First-principles data

With PBE, we obtain for PtOsNp (space group P3m1, #156) an enthalpy of formation of -0.26 eV per atom.